{"compound": "PdRh3", "space_group": "Pm-3m, No. 221", "method": "LDA", "remark": "doubtful: it includes the strain energy of another functional's geometry", "mixing enthalpy (reference states: Pd and Rh, both in space group Fm-3m) [meV atom⁻¹]": 88.63}
{"compound": "Pd3Rh", "space_group": "Pm-3m, No. 221", "method": "MACE-MPA-0 (machine-learned potential)", "mixing enthalpy (reference states: Pd and Rh, both in space group Fm-3m) [meV atom⁻¹]": 72.24}